{"compound": "BiLi2SbSe4", "space_group": "P2/m, monoclinic", "method": "SevenNet-0 (machine-learned potential)", "remark": "without LO-TO splitting", "top optical phonon [cm⁻¹]": 213}
{"compound": "FIO2", "space_group": "Cc, monoclinic", "system": "(010)-plane biaxial strain: +1%", "method": "PBEsol+D3(BJ)", "remark": "doubtful: this method may have relaxed the cell to another structure than the given one; without LO-TO splitting", "top optical phonon [cm⁻¹]": 773}